Calculated properties

At the r2SCAN+rVV10 level, monolayer In2S3 in the α-In2Se3 structure (at -2% biaxial strain, uniform polarization reversal at fixed lattice, at the transition state) (remark: not checked against measurements) shows a shortest In-S distance (In with 6 neighbors) of 2.50 Å, a longest In-S distance (In with 6 neighbors) of 2.87 Å, a shortest In-S distance (In with 4 neighbors) of 2.39 Å and a longest In-S distance (In with 4 neighbors) of 2.51 Å.